{"formula": "hexagonal GaN", "case": "H_{i}-P_{N} complex, charge 0, spin 1/2, about Cs symmetry, nucleus: Ga with 4 N at 1.95 to 1.97 Å and 1 H at 2.22 Å, 2.22 Å from the atom with the most spin, mean of 2 alike", "xc": "r²SCAN on HSE06 geometries", "remark": "this charge is never the stable one; the isotropic part lacks core polarization; in a test radical the isotropic part was over 25% off the all-electron value", "isotropic hf interaction constant a of ⁶⁹Ga [MHz]": -44.0, "⁶⁹Ga anisotropic hyperfine parameter b (A∥ = a + 2b) [MHz]": 5.23}